Calculated properties

amorphous Al2O3 with 7.2 OH per nm², reaction O-H* + SiCl4 → O-SiCl3* + HCl, 1.11 nm² cell, gas at 10 Pa by transition-state theory on ωB97M-V//r2SCAN+rVV10 (remark: not checked against measurements; one patch of a glass that a learned potential made; other bonds change too; the slab has a lower form) -> Arrhenius activation energy of desorption of the gaseous product (250 °C) 0.34 eV, log10 of the rate constant of desorption of the gaseous product in s⁻¹ (250 °C) 11.8
Zn substituted at the Ti position in non-crystalline Ti42C17N41, unweighted average over sites by RPBE on r2SCAN geometries (remark: not checked against measurements; a learned potential made the glass; some hops differ from the host atom's; sites were chosen for an easy hop of the host's atom) -> binding energy to a neighbouring Ti vacancy (positive if they attract) 0.34 eV
clean tungsten (110) surface, tetrakis(dimethylamido)hafnium adsorbed on a full inhibitor layer of butylamine (bound by BuNH2 → C4H10N* + ½ H2; 6.1 per nm²), A = 1.48 nm² per cell by rev-vdW-DF2//r2SCAN+rVV10 (remark: not checked against measurements) -> molecular adsorption energy (negative if bound) -0.51 eV
RuAl(110) surface carrying 4.0 F atoms per nm² on its terrace, etch step *AlF + *F → AlF2(g) (the Al is an adatom, and takes F from the terrace), surface area of 1.00 nm² per cell by transition-state theory on RPBE//r2SCAN+rVV10 (remark: not checked against measurements; a higher saddle may lie on the way; its electronic state is in doubt; r2SCAN+rVV10's magnetism here may be an artefact; the products lie above the transition state) -> log10 of the rate constant of crossing the barrier in s⁻¹ (25 °C) 11.0, log10 of the rate constant of crossing the barrier in s⁻¹ (250 °C) 11.8, log10 of the rate constant of crossing the barrier in s⁻¹ (600 °C) 12.3
tetragonal (P42/nmc) HfO2 co-doped with 12.5 at.% Lu and 12.5 at.% Nb (cation basis), fully relaxed, single Hf24Lu4Nb4O64 SQS by HSE (remark: the same calculation in r2SCAN+rVV10 missed its lab check; the tetragonal cell is distorted, and is tetragonal only on average) -> mean static permittivity (at fixed strain) 37.0, lowest principal static permittivity (at fixed strain) 21.5, middle principal static permittivity (at fixed strain) 41.3, highest principal static permittivity (at fixed strain) 48.2
am-InGaZnO4, Ga atom (neighbours O at 1.79, 1.82 and 1.88 Å; nearest metal Zn at 3.10 Å; 1.86 Å from the defect) with the most spin in its sphere at an O vacancy (charge +1; the missing O was bonded to 1 In, 1 Ga and 2 Zn; nearest metals Ga at 1.9 Å, Zn at 2.0 Å, In at 2.5 Å, Zn at 2.6 Å and Zn at 3.3 Å) by r²SCAN (remark: a learned potential made the glass; it may ionize in a larger cell; this form is never the stable one in HSE06) -> net s spin on the atom (in its PAW sphere) 0.057 electrons, net p spin on the atom (in its PAW sphere) 0.070 electrons, net d spin on the atom (in its PAW sphere) 0.011 electrons
the gas-phase dissociative ionization e⁻ + ZnCl2(C2H4) → ZnCl2 + C2H4⁺ + 2 e⁻ by B2GP-PLYP-D3(BJ)//ωB97X-D3(BJ) (remark: not checked against measurements) -> thermochemical threshold energy at 0 K 10.61 eV
diplatinum silicide (Pt2Si) (I4/mmm, tetragonal), (103) surface plane, outer planes as cut: Si/Pt/Pt/Si at depths of 0.0/0.4/1.3/1.8 Å, axes: 4.0 × 4.0 × 6.0 Å by r2SCAN+rVV10//rev-vdW-DF2 (remark: not checked against measurements) -> surface energy (at mid-range chemical potentials) 2.10 J/m2
gas-phase dissociative electron attachment e⁻ + HfF4(NHMe2) → HfF3(NHMe2) + F⁻ by PBE0-D3(BJ)//ωB97X-D3(BJ) (remark: not checked against measurements) -> thermochemical threshold energy at 0 K 3.63 eV
4H-silicon carbide, (O_{i} + O_{i}) complex, 4H polytype, charge -1, spin 1/2, about C1 symmetry, nucleus: O with 3 Si at 1.75 to 1.91 Å, part of the defect, 2.1 Å from the atom with the most spin by DD-PBE0 on HSE06 geometries (remark: this charge is never the stable one) -> isotropic ¹⁷O hyperfine coupling a -44.9 MHz, axial ¹⁷O hyperfine coupling b (A∥ = a + 2b) -49.8 MHz, quadrupole coupling eQVzz/h of ¹⁷O -5.34 MHz, net spin on the atom (in its Voronoi cell) 0.272 electrons
N(CH3)2(ads) → CH3NCH2(ads) + H(ads) on Al-terminated θ-phase CuAl2(001) by harmonic transition-state theory on RPBE//rev-vdW-DF2 (remark: the barrier may be too low, as DFT didn't follow the whole path) -> log10 of the forward rate constant in s⁻¹ (200 °C) 5.0, log10 of the forward rate constant in s⁻¹ (300 °C) 6.4, log10 of the forward rate constant in s⁻¹ (400 °C) 7.4, log10 of the backward rate constant in s⁻¹ (300 °C, per site at unit coverages) 4.5
gas-phase reaction Rh(hfac)(cod) → Rh(hfac) + cod, cod: 1,5-cyclooctadiene, hfac: hexafluoroacetylacetonato by a collision-limit estimate on PBE0-D3(BJ) (remark: not checked against measurements; the functionals disagree widely; a ground state's spin is unsure) -> log10 of an upper bound on the high-pressure rate constant in s⁻¹ (200 °C) -19.3, log10 of an upper bound on the high-pressure rate constant in s⁻¹ (300 °C) -12.1, log10 of an upper bound on the high-pressure rate constant in s⁻¹ (400 °C) -7.1
fluorinated bixbyite In2O3(111), with 3.4 F per nm², ligand transfer F* + BCl3 → Cl* + BFCl2, which hands Cl to a top In atom (originally bonded to 3 O and 3 F), 1.78 nm² cell by HSE06-D3(BJ)//r2SCAN+rVV10 (remark: not checked against measurements) -> adsorption energy before reaction (negative if bound) -1.96 eV, reaction energy (from the separated reactants to the separated products) -1.11 eV, reaction energy (from the separated reactants to the adsorbed products, before desorption) -1.37 eV, desorption energy of the gaseous product 0.25 eV
fluorite calcium fluoride, As_{Ca} by r2SCAN with HSE06 band edges (remark: an unsure finite-size correction; a charge may not be stable; the host's gap may be too narrow) -> transition level above valence band (-2/-3) 7.39 eV, transition level below conduction band (-2/-3) 2.06 eV
CH3CHC adsorbed on Si-terminated IrSi(011) (axes b < a < c) by rev-vdW-DF2 -> shortest bond from adsorbate C to surface Ir 1.97 Å, shortest bond from adsorbate C to surface Si 2.06 Å, longest C-C bond length within the adsorbate 1.51 Å, longest C-H bond length within the adsorbate 1.11 Å
indium phosphide (InP) (F-43m, cubic), [100] tensile test under a steady hydrostatic tensile preload of 2 GPa, otherwise free to deform, stress and strain zeroed after preloading by GGA-PBEsol -> true tensile stress (at 1% tensile strain) 0.58 GPa, true tensile stress (at 2.5% tensile strain) 1.49 GPa, true tensile stress (at 5% tensile strain) 3.09 GPa, true tensile stress (at 7.5% tensile strain) 4.77 GPa, true tensile stress (at 10% tensile strain) 6.49 GPa, true tensile stress (at 12.5% tensile strain) 8.22 GPa
gas-phase reaction TiCl3(OSiMe3) → TiCl3 + OSiMe3 by PBE0-D3(BJ) -> Ti-O distance to the leaving ligand in the reactant 1.724 Å, total Wiberg-Mayer bond order to the leaving ligand 1.22, relaxed force constant of the bond that breaks 488 N/m, Bader charge on the leaving ligand in the reactant -0.44 e, electronic dissociation energy to unrelaxed fragments 491 kJ/mol
monoclinic hafnium oxide (P2_1/c, monoclinic), Mo_{i}, net magnetization 1 μB (q = -1), 0 μB (q = -2) by HISS (remark: such values missed their lab check) -> relaxation energy (charge -1, from the geometry of charge -2) 0.99 eV, Huang Rhys factor (charge -1, from the geometry of charge -2) 40, effective phonon energy (charge -1, along the -1/-2 configuration coordinate) 20 meV, relaxation energy (charge -2, from the geometry of charge -1) 0.91 eV, Huang Rhys factor (charge -2, from the geometry of charge -1) 35, effective phonon energy (charge -2, along the -1/-2 configuration coordinate) 20 meV
amorphous Ga-Zn-O with Ga:Zn = 1:2, 12 O atoms (those within 4 Å of the defect) at interstitial H (charge -1; as H on metal; nearest metals Zn at 1.6 Å, Zn at 1.8 Å, Ga at 2.8 Å, Ga at 2.9 Å and Ga at 3.1 Å) by r²SCAN (remark: not checked against measurements; a learned potential made the glass; usually not the lowest form at this charge; without the cell's charged background, about 0.2 eV higher per unit of positive charge) -> mean initial-state O 1s binding-energy shift (relative to the same atoms without the defect) -0.19 eV
rutile TiO2 with 1 Bi for Ti and 1 Ta for Ti in 8 formula units, lowest arrangement found, stress-free, space group Cm by GGA-PBEsol (remark: not checked against measurements) -> calculated band gap 1.77 eV
AgMo6Se8 (R-3, rhombohedral), after r2SCAN structural relaxation by HSE06 + Boltzmann transport with a constant mean free path (remark: the same calculation in r2SCAN missed its lab check) -> ordinary weak-field Hall coefficient at 295 K (negative if electron-like) (field along a) 5.67 ×10⁻¹⁰ m³/C, ordinary weak-field Hall coefficient at 295 K (negative if electron-like) (field along c) 1.18 ×10⁻¹⁰ m³/C, ordinary weak-field Hall coefficient at 295 K (negative if electron-like) (averaged over directions) 4.17 ×10⁻¹⁰ m³/C
the gas-phase dissociation SnH3(OH) → SnH3 + OH by CCSD(T)//ωB97X-D3(BJ) (remark: not checked against measurements) -> bond dissociation energy at 0 K 3.89 eV
H loss from cyclo[CCCHCH(O)CHCH]* to the surface, giving cyclo[CCCCHCH(O)CH]* + H*, on Mo(110) by optB88-vdW//rev-vdW-DF2 (remark: not checked against measurements) -> reaction energy (each species adsorbed separately) 0.36 eV
amorphous 4:2:3 indium-gallium-zinc oxide, In atom (bonded to 5 O at 2.06 to 2.61 Å), no defects, quench #2 by HSE06 on r2SCAN geometries (remark: such values missed their lab check, which had only other elements; a learned potential made the glass; the sign means little, as η is near 1) -> quadrupole coupling C_Q of ¹¹⁵In -148 MHz